First-principles data

* La6Rh2In [C2/m]: r2SCAN occupation n_5s per In atom 1.3, DOS-weighted average of E − E_F over occupied In 5s states -5.22 eV, occupation n_5p per In atom 2.2, DOS-weighted average of E − E_F over occupied In 5p states -1.14 eV
* Pt2CdGe [Pmmn]: r2SCAN occupation n_4p per Ge atom 2.7, DOS-weighted average of E − E_F over occupied Ge 4p states -4.63 eV